rock-salt barium oxide (Fm-3m, no. 225), +4.5% shear strain between [001] and [110] by DFT-r2SCAN (remark: doubtful) → electron effective mass 0.50 electron masses; vs lab value: unstrained BaO (phase not stated): electron mass = 0.59 m_e (600 K, Hall mobility)
Sr2Ba2Mg2P2BiSb (Cm) by DFT-HSE06 (remark: doubtful: it includes the strain energy of another functional's geometry) → formation energy -1.04 eV per atom
FeIr₈ (I4/mmm, no. 139), +3% biaxial strain in the (001) plane, other dimensions held by PBEsol+DMFT → largest lasting moment of a d shell in the paramagnet 1.529 μB, largest instantaneous moment of a d shell 2.342 μB, mass enhancement of the quasiparticles 1.554
Ga₂AlN₂Sb (P6₃mc, no. 186) by DFT-HSE06 (remark: doubtful) → density of states within about 0.4 eV of the Fermi level 0.140 states/eV per atom
cadmium tin phosphide chalcopyrite, +3% biaxial strain in the (001) plane by DFT-r2SCAN → volume 26.1 Å³ per atom
K₂MgCoH₆ (P-3m1, no. 164), at 7.5 GPa by DFT-r2SCAN → theoretical band gap 0.00 eV
Cr₂MoCu₁₂ (I4/m, no. 87) by MVS → magnetic moment 0.52 μB per atom
SmSnO (P4/nmm), on the lattice of LuSnO by DFT-PBEsol → bulk modulus 97 GPa
AlBN₂ (P3m1, no. 156) by GW (G0W0 from LDA) → theoretical smallest direct gap 6.791 eV
AgSe₂O₅ (C2/c, no. 15), -4.5% biaxial strain in the (001) plane, other dimensions held by SevenNet-l3i5+D3(BJ) (machine-learned potential) → energy relative to the unstrained cell 12.01 meV/atom, mean in-plane stress, positive in tension -3.188 GPa
NbRuIrCu (Pmmm, no. 47) by optB88-vdW → formation energy -0.21 eV per atom
Fe₃Se (Cmcm, no. 63) by DFT-PBEsol → longitudinal speed of sound in a polycrystal 5.143 km/s, transverse speed of sound in a polycrystal 2.598 km/s, elastic Debye temperature 377.3 K
Mn₂SnGe (I4mm, no. 107), +2% biaxial strain in the (001) plane by DFT-HSE06 → theoretical band gap 0.00 eV
MgCd₃S₃Se (Fmmm, no. 69) by DFT-HSE06 → volume 20.4 Å³ per atom
MgPbSe₂ (I-42d, no. 122) by r2SCANh → theoretical band gap 1.72 eV
Ni₂SnSb (P-6m2, no. 187) by DFT-r2SCAN → lattice constant a 3.937 Å, lattice constant c 5.066 Å, density 8.739 g/cm³, mean distance to the nearest neighbour 2.552 Å, shortest distance from Sb to its first shell of neighbours 2.595 Å, longest distance from Sb to its first shell of neighbours 2.595 Å
MoPt₂S₆ (C2/m, no. 12), on the lattice of MoPt2Se6 by DFT-HSE06 → largest spin moment on one atom 1.788 μB
RuCo₃Ge₃Si (R3, no. 146) by PET-OMat-S (machine-learned potential) → lowest optical phonon at the zone centre (negative if imaginary) 129.7 cm⁻¹
Hf₂ReS₃Se₃ (Cm, no. 8), +1% biaxial strain in the (001) plane by r2SCAN+D3(BJ)-ATM → density of states within about 0.2 eV of the Fermi level 0.165 states/eV per atom
stannite Cu₂HgSiTe₄ by PBEsol+D3(BJ) (remark: doubtful: the gap is so narrow that the bands may be crossed or inverted) → theoretical band gap 0.02 eV
Ti4AlGaC2 (P-6m2) by rVV10 → volume 14.0 Å³ per atom
AuCrS2 (P2/c) by DFT-PBEsol (remark: not the ground state) → formation energy -0.46 eV per atom
Fe₁₁Si (Cmmm, no. 65), spins ferromagnetic by DFT-r2SCAN → density of states within about 0.4 eV of the Fermi level 0.587 states/eV per atom, spin polarisation near the Fermi level -40.89 %, largest spin moment on one atom 2.800 μB
Cu₃TeO₃F₃ (R3, no. 146) by PBEsol+D3(BJ) → magnetic moment 0.20 μB per atom
CoNiCl₆ (R3m, no. 160) by r2SCAN+rVV10 → spin polarisation near the Fermi level 62.63 %, largest spin moment on one atom 1.048 μB
GdNbO4 (C2/c), +1% biaxial strain in the (001) plane by DFT-PBEsol → longest distance from O to its first shell of neighbours 1.916 Å, strain normal to the (001) plane -0.899 %
BeNaAgSiSe₄ (C2, no. 5) by PET-OMat-S (machine-learned potential) → formation energy -0.56 eV per atom
MnFePtNi (P4mm, no. 99) by PET-OMat-S (machine-learned potential) (remark: not the ground state) → formation energy -0.10 eV per atom
BaYFe₄P₄ (P4/mmm, no. 123), at 3 GPa by DFT-HSE06 → volume 15.1 Å³ per atom
HgPbSSe (P2/m, no. 10), at 6 GPa by DFT-PBEsol → volume 22.4 Å³ per atom
Ge₅Si₈C (R3m, no. 160) by GFN1-xTB (tight binding) (remark: doubtful: the gap is so narrow that the bands may be crossed or inverted) → theoretical smallest direct gap 0.295 eV
SnGe₃Si₁₀ (R3m, no. 160), +1% biaxial strain in the (0001) plane by DFT-r2SCAN → theoretical band gap 0.00 eV